Calculated properties

Calculations on ZrTiHfN3 (Imm2) with DFT-r2SCAN yield a V/N of 11.1 Å3/atom.

With DFT-HSE06, we obtain for perovskite RuYO₃ (ε_biax = +1.6% in the (010) plane) a V/N of 11.6 Å3/atom.